## WTiC (P-3m1, #164)
DFT-PBEsol results
Drude plasma energy (mean over directions): 3.577 eV
Drude plasma energy (in the basal plane): 3.897 eV
Drude plasma energy (along c): 2.833 eV
resistivity times mean free path, ρλ (mean over directions): 12.65 10⁻¹⁶ Ω m²
resistivity times mean free path, ρλ (in the basal plane): 10.73 10⁻¹⁶ Ω m²
resistivity times mean free path, ρλ (along c): 19.68 10⁻¹⁶ Ω m²